Calculated properties

We ran r²SCAN on the Ta-Al compound TaAl3 (#139) (D0₂₂, (001)[110] shear, other stress components relaxed) (remark: past the first instability in r2SCAN) and found that its Ta-Al bond length (most elongated bond of this type) under a shear strain of 21% is 3.167 angstrom, its Ta-Al bond length (most elongated bond of this type) under a shear strain of 24.5% is 3.229 angstrom, its Ta-Al bond length (most elongated bond of this type) under a shear strain of 28% is 3.292 angstrom, its Ta-Al bond length (most elongated bond of this type) under a shear strain of 31.5% is 3.353 angstrom and its Ta-Al bond length (most elongated bond of this type) under a shear strain of 35% is 3.415 angstrom.